NV⁻ in diamond with back Si, 0.5% ¹³C and 10% ²⁹Si | VASP (PBE) and PyCCE | number of nuclear memory qubits per defect 0.241 | effective transverse relaxation time T2* 4.38 µs | Hahn-echo T2 1.92 ms
NV (charge state −1) in zinc-blende SiC with isotope fractions of 3.6% C-13 and 0.5% Si-29 | r²SCAN hyperfine tensors | number of nuclear memory qubits per defect 0.548